First-principles data

Calculations on Ba₆RhAu₃ (P2₁/c) with DFT-r2SCAN yield a Ba 5p electron count per atom (filled states) of 6.0, a Ba 5p-band center vs. E_F (occupied states) of -14.21 eV, a Rh 4d electron count per atom (filled states) of 9.1, a Rh 4d-band center vs. E_F (occupied states) of -1.87 eV, an Au 5d electron count per atom (filled states) of 9.9 and an Au 5d-band center vs. E_F (occupied states) of -4.56 eV.
Calculations on ErNiC₂ (Amm2) with DFT-r2SCAN yield an Er 5d electron count per atom (filled states) of 2.0, an Er 5d-band center vs. E_F (occupied states) of -4.36 eV, a Ni 3d electron count per atom (filled states) of 8.7, a Ni 3d-band center vs. E_F (occupied states) of -3.00 eV, a C 2p electron count per atom (filled states) of 3.3 and a C 2p-band center vs. E_F (occupied states) of -5.77 eV.